Compound, Symmetry, Case, Theory, Remark, Result
Y3Rh2Au3, P-62m, -, DFT-r2SCAN, -, density 10.68 g/cm³; energy above competing phases -2 meV/atom; cohesive energy 5.07 eV/atom; states at Fermi level 0.45 per eV per atom
(11-22)-oriented EuGe2-type SrGe2 surface, -, -, r2SCAN+rVV10, -, surface energy 0.76 J/m²
(0 0 1)-oriented GdZrP surface, I4/mmm, -, DFT-r2SCAN, -, work function 2.94 eV
La5Ir2, C2/c, -, DFT-r2SCAN, -, volume 30.6 Å³ per atom
Ga3GeAs4, I-42m, -, r2SCAN+rVV10, -, elongation of the equilibrium shape 1.07; flatness of the equilibrium shape 1; share of the equilibrium shape on its main form of face 39 %; mean surface energy of the equilibrium shape 0.57 J/m²; formation energy of a 5 nm particle -0.123 eV per atom; sphericity of the equilibrium shape 0.97
ErUTe4, Imm2, -, r2SCAN+rVV10, 4f moments left out, largest atomic moment 2.37 μB; magnetisation 0.00 T; size of the spin polarisation at Fermi level 0.00 %; lead of parallel spins over the best other order -6 meV per magnetic atom
Nb36RhSi23, Pmm2, (110) surface, DFT-r2SCAN, -, surface energy 2.23 J/m²
Hf3Ge, P4_2/n, -, DFT-r2SCAN, -, bulk modulus 130 GPa
YbBi2, Cmcm, -, r2SCAN+rVV10, -, shear modulus 21 GPa; Young's modulus 55 GPa
BeIn2Se4, I-42m, -, DFT-r2SCAN, -, shear modulus 22 GPa; Young's modulus 56 GPa
Ba16Sc7ZrMo8O48, I4/mmm, -, r2SCAN+U, the magnetic order is undecided, net moment 0.04 μB per atom
Ti2GeO6, P-31m, -, r2SCAN+U+rVV10, -, density 5.02 g/cm³; energy above competing phases 132 meV/atom